Simulation summary

compound, symmetry, case, experiment, theory, result
C1b MnPtSb, -, -, "ordered moment 4.02 μB (half-Heusler, for Mn, spin moment only, XMCD sum rules)", r2SCAN meta-GGA, average DOS within approximately ±0.2 eV of the Fermi level 0.298 states/eV per atom; average Fermi velocity 8.170 10⁵ m/s; spin polarization near the Fermi level 44.63 %; highest spin magnetic moment among all atomic sites 4.029 Bohr magnetons
Fe2CoNi, P2/m, -1.6% biaxial strain in the (100) plane, -, DFT (PBE), average DOS within approximately ±0.2 eV of the Fermi level 0.951 states/eV per atom; spin polarization near the Fermi level -66.95 %; highest spin magnetic moment among all atomic sites 2.593 Bohr magnetons; E_strain 8.174 meV/atom; average of the two in-plane principal stresses (tension taken as positive) -7.057 GPa